Calculated properties

According to ωB97M-V/SMD//B3LYP-D4, aqueous Si–Si hydrolysis of the silicon model cluster Si(SiH₃)F₂–SiH₃ (direct path (no adduct), 1 extra explicit water, pure water) (remark: this method missed its lab check) has a Gibbs free energy of the reactant complex relative to the separated reactants at 25 °C of 17.2 kJ mol⁻¹, a Gibbs free energy of the TS relative to separated reactants, Si-O formation with Si-Si cleavage and H transfer, at 25 °C of 107.1 kJ mol⁻¹ and a G_rel of the product complex (25 °C, reference: infinitely separated reactants) of -105.7 kJ mol⁻¹.